| Crystal | Case | Functional | Remark | Longitudinal force constant between F and each of the 2 nearest In atoms neighboring it or its starting site [eV/Å²] | Radial force constant for the 3rd to 4th shortest F–In contacts (counting In atoms neighbouring F or its unrelaxed site) [eV/Å²] |
|---|---|---|---|---|---|
| zinc-blende InAs | fluorine substitutional on arsenic, charge state +2, F relaxed off-center | DFT (r2SCAN) | the host's gap nearly or wholly closes in this functional; rough, as a distortion around the defect is nearly unstable | 2.8 | -0.4 |